First-principles data

- La3MgBi5 (P63/mcm): r2SCAN+rVV10 shear modulus 17 GPa, Young's modulus 46 GPa
- zirconium carbide (100) on a hafnium triselenide (001) substrate: r2SCAN+rVV10 (remark: this method failed a lab check: work of separation) work of separation 0.664 J/m²
- Zr₃GeO₈ (101) covered by aluminum (111): r2SCAN+rVV10 with HSE06 band edges (remark: this method failed a lab check: a barrier's change between two metals on one substrate) electron barrier 1.05 eV, hole barrier 4.67 eV
- 1L germanium selenide on a zirconium silicon telluride electrode: r2SCAN+rVV10 with HSE06 band edges (remark: this method failed a lab check: a barrier's change between two contacts, against spectra) electron barrier 1.55 eV, hole barrier 0.319 eV
- uranium zinc arsenide UZnAs₂ (#129): r2SCAN (remark: the magnetic order is undecided) largest atomic moment 2.56 μB, magnetisation 0.44 T, size of the spin polarisation at Fermi level 55 %
- Zr₄MnCu intermetallic (#123): r2SCAN shear modulus 43 GPa, Young's modulus 112 GPa
- F-43m AlP(110) on C2/m AlNbO4(20-1), fit 2: r2SCAN+rVV10 with HSE06 band edges valence offset (film less substrate) 1.93 eV, conduction offset (film less substrate) -0.917 eV
- P4/nmm PbBrF(001) on Fd-3m Ge(110), fit 2: r2SCAN+rVV10 work of separation 0.129 J/m², shortest distance across 3.51 Å, interface dipole -0.220 eV
- Zn0.625Mg0.375S0.9375Te0.0625/Al0.875Ga0.125As on Ge(110): HSE06 + SOC hole barrier from the first layer into the second -1.09 eV, calculated first layer's gap 2.84 eV, calculated second layer's gap 1.96 eV
- TmIn₃ (100) on a cesium fluoride (100) substrate: r2SCAN+rVV10 shortest distance across 2.11 Å, interface dipole 3.43 eV
- rubidium chloride (100) on a barium zirconate (100) substrate: r2SCAN+rVV10 work of separation 0.686 J/m², shortest distance across 2.65 Å, interface dipole -0.201 eV
- bilayer LuBiTe3: r2SCAN+rVV10 normal stiffness 36.2 GPa/nm, shear stiffness 12.1 GPa/nm, gap between the layers' outermost nuclei 3.26 Å